scalar-relativistic Hartree-Fock run on isolated system of one neutral magnesium atom and one neutral rubidium atom, most stable electronic state found, E = 0 for the dissociated atoms (remark: not checked against measurements) finished: interaction energy (0.5 Å apart) = 942.8 eV, interaction energy (0.6 Å apart) = 546.4 eV, interaction energy (0.7 Å apart) = 323.9 eV, interaction energy (0.8 Å apart) = 204.5 eV, interaction energy (0.9 Å apart) = 137.5 eV, interaction energy (1 Å apart) = 96.62 eV